Computed values

WMoS2Se2 in Pm, -1% biaxial strain in the (001) plane by PBE+D3(BJ) -> lattice parameter a 5.506 Å, b 3.181 Å, c-axis lattice parameter 12.53 Å, density 7.591 g/cm^3, mean nearest-neighbour distance 2.439 Å, d_min(S–first shell) 2.395 Å
Ru₅Cu₃ in Im3̄m, at 8 GPa by DFT (PBEsol) -> lattice parameter a 5.852 Å, density 11.53 g/cm^3, mean nearest-neighbour distance 2.534 Å, d_min(Ru–first shell) 2.534 Å, maximum first-shell Ru–neighbour separation r_max 2.534 Å, ΔV/V -2.859 %
ZrTiCr₂Fe₂ in Amm2, -1% biaxial strain in the (010) plane by DFT (PBE) -> net spin moment 0.30 Bohr magnetons per atom
Fe5Co3Pt2 in R-3m by EAM (force field) -> single-crystal elastic constant C44 65.77 GPa
K in Im3̄m by DFT (PBE) -> lattice parameter a 5.283 Å, density 0.881 g/cm^3, mean nearest-neighbour distance 4.575 Å, shortest K–X distance (X any atom) 4.575 Å [lab value: a = 5.344 Å, density = 860 kg/m³ (at STP)]
HfZrTi₂Si₄ in Pmmm by TPSS -> electronic density of states near the Fermi level (within about 0.2 eV) 0.516 states/eV per atom
AlBN₂ in Pmmn, at 6 GPa by rev-vdW-DF2 -> calculated minimum direct band gap 3.773 eV
In₈TeSeS₆ in Cm, -1% biaxial strain in the (010) plane by PET-OMat-S (machine-learned potential) -> average volume per atom 27.7 Å3/atom
Al₅BN₃P₃ in Cm, at 3 GPa by PET-OMat-S (machine-learned potential) -> average volume per atom 13.8 Å3/atom
MgVAsO₆ in Cm, at 1.5 GPa by HSE06 hybrid DFT -> calculated energy gap 3.87 eV
RuPtCuAl3 in Pmmm by PET-OMAD-S (machine-learned potential) (remark: without LO-TO splitting) -> top zone-centre optical mode 389 1/cm
SbBN2 in P3m1 by SevenNet-l3i5 (machine-learned potential) -> formation enthalpy 0.33 eV/atom